Calculated properties

## ZnNi3Sc2 [P6_3/mmc, No. 194]
r²SCAN results
minimum Ni–Ni interatomic distance: 2.44 Å
nearest-neighbour bond length d(Ni–Zn): 2.44 Å
nearest-neighbour bond length d(Sc–Ni): 2.80 Å

## Fe5TaZr4 [P4/mmm, No. 123]
r²SCAN results
nearest-neighbour bond length d(Ta–Fe): 2.65 Å
nearest-neighbour bond length d(Zr–Fe): 2.73 Å

## V2Pd6Pt [C2/m]
r²SCAN results
minimum Pd–Pd interatomic distance: 2.65 Å
nearest-neighbour bond length d(V–Pd): 2.68 Å
nearest-neighbour bond length d(V–Pt): 2.71 Å

## LaSr2NaSe4 [P2/m, No. 10]
r²SCAN+rVV10 results
nearest-neighbour bond length d(La–Se): 2.99 Å
nearest-neighbour bond length d(Na–Se): 3.02 Å
nearest-neighbour bond length d(Sr–Se): 3.08 Å

## NpCrF6 [R-3, No. 148]
r²SCAN+U results
nearest-neighbour bond length d(Cr–F): 1.92 Å
nearest-neighbour bond length d(Np–F): 2.32 Å

## SnZnAg2 [P4/mmm, No. 123]
r²SCAN results
nearest-neighbour bond length d(Ag–Zn): 2.75 Å
minimum Sn–Sn interatomic distance: 2.98 Å

## Ag2RbCl3 [Immm, No. 71]
r²SCAN+rVV10 results
nearest-neighbour bond length d(Ag–Cl): 2.57 Å
nearest-neighbour bond length d(Rb–Cl): 3.33 Å

## Re3IBr8 [Cm, No. 8]
r²SCAN+rVV10 results
nearest-neighbour bond length d(Re–Br): 2.41 Å
nearest-neighbour bond length d(Re–I): 2.73 Å

## RhPt2Al3 [P4/mmm]
r²SCAN results
nearest-neighbour bond length d(Rh–Al): 2.58 Å
nearest-neighbour bond length d(Pt–Al): 2.66 Å

## IrK3Br6 [P2_1/c, No. 14]
r²SCAN+rVV10 results
nearest-neighbour bond length d(Ir–Br): 2.50 Å
nearest-neighbour bond length d(K–Br): 3.13 Å

## Al2CeLaO6 [R32, No. 155]
r²SCAN+U results
nearest-neighbour bond length d(Al–O): 1.90 Å
nearest-neighbour bond length d(Ce–O): 2.49 Å
nearest-neighbour bond length d(La–O): 2.51 Å

## Sn4IrRhBa2 [Amm2, No. 38]
r²SCAN results
nearest-neighbour bond length d(Rh–Sn): 2.73 Å
nearest-neighbour bond length d(Ir–Sn): 2.75 Å
nearest-neighbour bond length d(Ba–Rh): 3.42 Å
nearest-neighbour bond length d(Ba–Ir): 3.43 Å

## Ga2Ag4Ba3 [C2/m, No. 12]
r²SCAN results
nearest-neighbour bond length d(Ag–Ga): 2.65 Å
nearest-neighbour bond length d(Ba–Ag): 3.46 Å

## BaAg4Au8 [I4/mmm]
r²SCAN results
nearest-neighbour bond length d(Ag–Au): 2.78 Å
minimum Au–Au interatomic distance: 2.83 Å
nearest-neighbour bond length d(Ba–Au): 3.33 Å

## Ti5Ru4Ag [P4/mmm]
r²SCAN results
nearest-neighbour bond length d(Ti–Ru): 2.63 Å
nearest-neighbour bond length d(Ti–Ag): 2.87 Å

## Pd4NiMn3 [Fmmm, No. 69]
r²SCAN results
nearest-neighbour bond length d(Mn–Pd): 2.66 Å
nearest-neighbour bond length d(Ni–Pd): 2.68 Å

## La5InAl2 [I4/mcm]
r²SCAN results
minimum Al–Al interatomic distance: 2.74 Å
nearest-neighbour bond length d(La–Al): 3.28 Å
nearest-neighbour bond length d(La–In): 3.45 Å

## PtV8Ta3 [R3m, No. 160]
r²SCAN results
minimum V–V interatomic distance: 2.45 Å
nearest-neighbour bond length d(Ta–V): 2.90 Å
nearest-neighbour bond length d(V–Pt): 2.90 Å

## PdNiHf2 [C2/m, No. 12]
r²SCAN results
nearest-neighbour bond length d(Hf–Ni): 2.60 Å
nearest-neighbour bond length d(Ni–Pd): 2.73 Å

## RuCsHBr6 [P-1, No. 2]
r²SCAN+rVV10 results
nearest-neighbour bond length d(H–Br): 1.70 Å
nearest-neighbour bond length d(Ru–Br): 2.47 Å
nearest-neighbour bond length d(Cs–Br): 3.58 Å

## GaFe5Ti6 [Immm, No. 71]
r²SCAN results
nearest-neighbour bond length d(Ti–Fe): 2.58 Å
nearest-neighbour bond length d(Ti–Ga): 2.67 Å

## GaAgSr4 [P4/mmm, No. 123]
r²SCAN results
nearest-neighbour bond length d(Sr–Ga): 3.36 Å
nearest-neighbour bond length d(Sr–Ag): 3.37 Å

## Ga2BaGe2 [Cmcm, No. 63]
r²SCAN results
minimum Ga–Ga interatomic distance: 2.53 Å
minimum Ge–Ge interatomic distance: 2.55 Å
nearest-neighbour bond length d(Ba–Ge): 3.36 Å

## La2FeO5 [Pnma]
r²SCAN+U results
nearest-neighbour bond length d(Fe–O): 1.80 Å
nearest-neighbour bond length d(La–O): 2.38 Å